DFT results

According to vdW-DF-cx, the (111) surface of MnIr3 (space group Pm-3m) (8.7 Å film) has a work function of 5.04 eV.